DFT results

Compound  Case  Theory  Remark  Quadrupole coupling C_Q of ¹¹⁵In [MHz]
reduced-density amorphous InGaZnO₄ (ρ = 5.24 g cm⁻³)  In atom (bonded to 5 O at 2.01 to 2.51 Å), no defects, quench #6  r2SCAN with semicore states  such values missed their lab check, which had only other elements; a learned potential made the glass  298